{"formula": "3C-carborundum", "sg": "F-43m, #216", "case": "Ca_C defect, defect charge +3, 1 unpaired spin, with off-site relaxation of Ca", "xc": "PBEsol (partly with r2SCAN force constants) + T-matrix", "remark": "not checked against measurements; the defect's scattering is probably a little low; a charged defect's resonance can depend on the cell's size; leaves out scattering by the defect's spin or reorientation; from a small supercell, whose images affect the defect strongly", "lowest frequency of resonant phonon scattering, identified from phase shifts, sharp or broad [THz]": 3.3}